Computed values

formula; space group; system; method; result; measured
NaSb4Tl; C2; -; r²SCAN+rVV10; "density 6.25 g/cm³; cohesive energy 2.54 eV/atom; states at Fermi level 0.009 per eV per atom"; -
IrKTe2; R-3m; -; r²SCAN+rVV10; "density 7.30 g/cm³; energy above competing phases 43 meV/atom"; -
ZnBeP2ON4; Cmc21; -; r²SCAN; "density 3.99 g/cm³; energy above competing phases 137 meV/atom; cohesive energy 4.75 eV/atom"; -
Mo2O6·H2O; Cm; -; r²SCAN; "density 3.66 g/cm³; energy above competing phases 16 meV/atom; cohesive energy 5.03 eV/atom"; -
Lu4N4Pt3; P-43m; -; r²SCAN+rVV10; "density 13.10 g/cm³; energy above competing phases 858 meV/atom; cohesive energy 5.81 eV/atom; states at Fermi level 0.22 per eV per atom"; -
CsCl-type LaIn; Pm-3m; -; r²SCAN+rVV10; "density 6.92 g/cm³; energy above competing phases 21 meV/atom; cohesive energy 4.08 eV/atom; states at Fermi level 0.41 per eV per atom"; -
KV6S8; P-3; -; r²SCAN; "density 3.77 g/cm³; cohesive energy 4.82 eV/atom"; -
Ba2TiNb2WO12; P1; -; r²SCAN+rVV10; "density 6.03 g/cm³; energy above competing phases 25 meV/atom; cohesive energy 6.71 eV/atom"; -
Mg2InH; P4/nmm; -; r²SCAN; "density 3.90 g/cm³; energy above competing phases 57 meV/atom; cohesive energy 2.16 eV/atom; states at Fermi level 0.26 per eV per atom"; -
AuPd2Zn; P4/mmm; -; r²SCAN; "density 12.94 g/cm³; energy above competing phases 47 meV/atom; cohesive energy 3.63 eV/atom; states at Fermi level 0.32 per eV per atom"; -
AsKRb; R-3m; -; r²SCAN; "density 3.05 g/cm³; energy above competing phases 39 meV/atom; cohesive energy 1.95 eV/atom"; -
O6PbTeTh; P2_12_12_1; -; PBEsol; "density 8.23 g/cm³; energy above competing phases 43 meV/atom"; -
scheelite-type PbWO4; I41/a; -; r²SCAN; "density 8.35 g/cm³; energy above competing phases -66 meV/atom; cohesive energy 5.75 eV/atom"; density 8.46 g/cm³ (given as specific gravity)
Ga2GeMn; P4_2/mnm; -; r²SCAN; "density 6.82 g/cm³; energy above competing phases 127 meV/atom; cohesive energy 3.21 eV/atom"; -
Fe9Sn; P4/m; -; r²SCAN; "density 8.16 g/cm³; energy above competing phases 49 meV/atom; cohesive energy 4.48 eV/atom; states at Fermi level 0.55 per eV per atom"; -
Bi7Ca2Ni6Sc7Te2; I-4m2; non-spin-polarized; r²SCAN; "density 7.55 g/cm³; cohesive energy 4.26 eV/atom; states at Fermi level 0.058 per eV per atom"; -